Computed values

Task: estimate the PET-OMAD-S (machine-learned potential) result for Cu5AuGa2 (I4/mmm).
Answer: Debye temperature from elastic constants 256.9 K

Task: estimate the LDA+U result for CuAl2AsTe2 (I-4m2).
Answer: Debye temperature from elastic constants 278.2 K

Task: estimate the MACE-MPA-0 (machine-learned potential) result for In4Al2NP5 (Pm).
Answer: Debye temperature from elastic constants 336.0 K

Q: What does PBEsol give for tetragonal LaYCdZn (P4mm)?
A: The Debye temperature from elastic constants is 209.6 K.

Task: estimate the PBEsol result for MoZnSb (I4mm).
Answer: Debye temperature from elastic constants 392.5 K

Task: estimate the optPBE-vdW result for tetragonal NaN3 (I4/mcm).
Answer: Debye temperature from elastic constants 409.8 K

Q: What does PBEsol give for YScAg (I4mm)?
A: The Debye temperature from elastic constants is 246.0 K.

Task: estimate the PBEsol result for tetragonal PtAuAgZn (P4mm).
Answer: Debye temperature from elastic constants 235.2 K

Q: What does PBEsol give for AlAsO4 (Cmcm)?
A: The Debye temperature from elastic constants is 613.4 K.

Q: What does PBEsol give for trigonal La4Lu2O9 (P-3m1)?
A: The Debye temperature from elastic constants is 281.4 K.

Task: estimate the PBEsol result for Ca4Cl5F3 (Pm).
Answer: Debye temperature from elastic constants 271.7 K

Task: estimate the SOGGA result for cubic MgAuIn (F-43m).
Answer: Debye temperature from elastic constants 193.7 K

Task: estimate the PBEsol result for cubic CoMgSb (F-43m).
Answer: Debye temperature from elastic constants 350.5 K

Task: estimate the HSE06 result for Sr2LuWO6 (C2/m).
Answer: Debye temperature from elastic constants 366.2 K

Q: What does PBEsol give for tetragonal ScAgSe2 (P-42_1m)?
A: The Debye temperature from elastic constants is 272.1 K.

Q: What does PBEsol give for trigonal KMgTeI (P3m1)?
A: The Debye temperature from elastic constants is 153.4 K.

Task: estimate the PBEsol result for orthorhombic Ta2WB4 (Immm).
Answer: Debye temperature from elastic constants 594.1 K

Q: What does PBEsol give for Mg2RuIn3 (R-3m)?
A: The Debye temperature from elastic constants is 286.1 K.

Q: What does PBEsol give for YAuP (P-6m2)?
A: The Debye temperature from elastic constants is 294.1 K.

Q: What does PBEsol give for HgZn3S2Se2 (Cmm2)?
A: The Debye temperature from elastic constants is 249.2 K.

Q: What does SG4 give for monoclinic Cd2Si2PSb3 (C2)?
A: The Debye temperature from elastic constants is 243.9 K.

Task: estimate the HISS result for tetragonal La2AsS (P4/mmm).
Answer: Debye temperature from elastic constants 317.1 K

Task: estimate the PBEsol result for trigonal YAlN2 (P3m1).
Answer: Debye temperature from elastic constants 439.4 K

Task: estimate the PBEsol result for RbLiCdO2 (P3m1).
Answer: Debye temperature from elastic constants 324.7 K